Compound  Symmetry  Case  Method  Remark  Formation energy [eV per atom]  measured
Al6As2InP5  Imm2, No. 44  -  MACE-MPA-0 (machine-learned potential)  -  -0.5  -
tetragonal WSi2  I4/mmm  -  PET-OMAD-S (machine-learned potential)  -  -0.4  formation enthalpy -0.325 eV/atom (298 K)
Ge2N2O  Cmc21, No. 36  -  DFT (PBEsol)  doubtful  -0.7  -
alpha-tin monoxide  -  sheet, 1 ML  rev-vdW-DF2  -  -1.4  -
Hf3S8Ti  P-3m1, No. 164  -  PBE+D3(BJ)  -  -1.6  -
monoclinic hafnium oxide  P21/c, No. 14  -  DFT (r2SCAN)  doubtful: it includes the strain energy of another functional's geometry  -3.9  formation enthalpy -1140 kJ/mol (monoclinic, 298 K)
Cl4MnNa2  Pbam, No. 55  -  MACE-MPA-0 (machine-learned potential)  -  -1.6  -
Al4P3N  P-43m  -  PET-OMat-S (machine-learned potential)  -  -0.7  -
HfZrSSe3  C2/m  -  PET-OMat-S (machine-learned potential)  doubtful: it includes the strain energy of another functional's geometry  -1.4  -
GeCr2SiTe6  R3  sheet, 1 layer  MACE-MPA-0+D3(BJ) (machine-learned potential)  -  -0.1  -
GaLaPt  P-62m, No. 189  -  DFT (PBEsol)  -  -1.0  -
CGeSiTi  P3m1, No. 156  -  DFT (PBEsol)  -  0.0  -
AsPS4Sb4  Cm, No. 8  -  PET-OMAD-S (machine-learned potential)  -  -0.2  -
MoSTe  R3m, No. 160  sheet, 1 ML  PET-OMAD-S+D3(BJ) (machine-learned potential)  -  -0.4  -
AsGa4P3  Amm2, No. 38  -  PET-OMat-S (machine-learned potential)  -  -0.4  -
NbO5V  Pmc21, No. 26  -  DFT (PBE)  -  -2.5  -
Ge3MgMn6Sn3  P-6m2, No. 187  -  DFT (r2SCAN)  -  0.0  -
In2SeTe  R3m, No. 160  -  PBE+D3(BJ)  -  -0.4  -
α-molybdenum trioxide  -  sheet, 1 ML  rev-vdW-DF2  -  -2.1  -
tantalum phosphide (TaP)  P-6m2, No. 187  -  WC  doubtful: it includes the strain energy of another functional's geometry  -1.0  -
NbO10Ta3  Pm, No. 6  -  DFT (r2SCAN)  -  -3.0  -
HfS4Zr  P2/m, No. 10  -  SevenNet-l3i5+D3(BJ) (machine-learned potential)  -  -1.7  -
Hf3VO8  Cm  -  DFT (r2SCAN)  -  -3.5  -
NbSTe3W  -  sheet  DFT (PBE)  doubtful: it includes the strain energy of another functional's geometry  -0.4  -
B32 CdLi  -  -  BLYP  doubtful: it includes the strain energy of another functional's geometry  -0.3  -
Al9Ba3Sr2  R3m, No. 160  -  DFT (PBE)  -  -0.2  -
GaIn3As4  R3m  -  MACE-MPA-0 (machine-learned potential)  -  -0.3  -
BiGe2SbSe5  Cm, No. 8  -  DFT (LDA)  doubtful: it includes the strain energy of another functional's geometry  -0.2  -
Cl8Li2MnNa4  I4/mmm, No. 139  -  RPBE  doubtful: it includes the strain energy of another functional's geometry  -1.6  -
AgCoSi2  Pmc21, No. 26  -  PET-OMat-S (machine-learned potential)  doubtful: it relaxed to a cell whose proportions differ from the given one's by over 8%  -0.1  -
B1 barium selenide  -  -  SevenNet-0 (machine-learned potential)  -  -2.1  formation enthalpy -89 kcal/mol (298.15 K)
Au2Ag3Pd3In2  Pm  -  DFT (PBE)  doubtful: it includes the strain energy of another functional's geometry  -0.1  -